Simulation summary

Cu2O (110) with a MgTe2O5 (001) overlayer; r2SCAN+rVV10; work of separation (WoS) 0.734 J m-2; minimum atom–atom distance between film and substrate 1.85 Å; interface dipole potential -1.19 eV
R-3m KErS2(0001) on Fm-3m CaF2(111); r2SCAN+rVV10; work of separation (WoS) 0.237 J m-2; minimum atom–atom distance between film and substrate 2.88 Å; interface dipole potential -0.414 eV
bcc W (100) with a ScNi2 (100) overlayer, lattice match 4; r2SCAN+rVV10; work of separation (WoS) 4.88 J m-2; minimum atom–atom distance between film and substrate 2.34 Å; junction contact potential -0.0407 eV
SrTiO3 (100) with a BaI2 (100) overlayer; r2SCAN+rVV10; work of separation (WoS) 0.508 J m-2; minimum atom–atom distance between film and substrate 2.80 Å; interface dipole potential 1.46 eV
a-ZrO2–Ti3Mo interface; r2SCAN with HSE06 band edges (remark: a learned potential made the glass; doubtful); hole injection barrier 4.14 eV
PtAs2 (100) with a cubic La (100) overlayer; r2SCAN+rVV10; minimum atom–atom distance between film and substrate 2.78 Å; interface dipole potential -2.43 eV
Pt2B (0001) with a Pb (100) overlayer; r2SCAN+rVV10; work of separation (WoS) 2.57 J m-2; minimum atom–atom distance between film and substrate 2.78 Å; junction contact potential -1.60 eV
BaSnO3 (100) with a SrZn2As2 (10-11) overlayer; r2SCAN+rVV10; work of separation (WoS) 1.62 J m-2; minimum atom–atom distance between film and substrate 2.18 Å; interface dipole potential 0.0316 eV
In (101) deposited on B-type pentoxide-type Nb2O5 (100); r2SCAN+rVV10 (remark: this method failed a lab check: a work of adhesion's change between two substrates); interfacial cleavage energy 0.620 J m-2; W_adh (upper limit 2 × metal surface energy) 0.623 J m-2; Young's contact angle 78.2 °
tetragonal PbTiO3 (100) with a BaMoO3 (100) overlayer; r2SCAN+rVV10 (remark: this method failed a lab check: work of separation); work of separation (WoS) 2.82 J m-2
InAs0.1875P0.6875Sb0.125/GaSb heterostructure, (001) orientation, at the in-plane lattice constant of GaSb; HSE06 + SOC; CBO (GaSb − InAs0.1875P0.6875Sb0.125) 0.565 eV; VBO (InAs0.1875P0.6875Sb0.125 − GaSb) -0.576 eV; computed energy gap of InAs0.1875P0.6875Sb0.125 0.600 eV; computed energy gap of GaSb 0.589 eV
ML GeS/Zn (10-10); r2SCAN+rVV10 with HSE06 band edges (remark: this method failed a lab check: a barrier's change between two contacts, against spectra); electron injection barrier 0.892 eV; hole injection barrier 1.51 eV
cubic TaN (100)/hexagonal CdS (11-20) stack; r2SCAN+rVV10 with HSE06 band edges (remark: this method failed a lab check: a barrier's change between two metals on one substrate); electron injection barrier 0.0843 eV; hole injection barrier 2.11 eV
In4Se3 (010) with an Al (111) overlayer; r2SCAN+rVV10; minimum atom–atom distance between film and substrate 2.62 Å; interface dipole potential -0.393 eV
ZnWO4 (010) with an InSe (0001) (P-6m2) overlayer; r2SCAN+rVV10; work of separation (WoS) 0.318 J m-2; minimum atom–atom distance between film and substrate 3.12 Å; interface dipole potential -0.0785 eV
Im-3m Mo(100) on Fm-3m Cu(100), fit 4; r2SCAN+rVV10; work of separation (WoS) 3.67 J m-2; minimum atom–atom distance between film and substrate 2.43 Å; junction contact potential -0.796 eV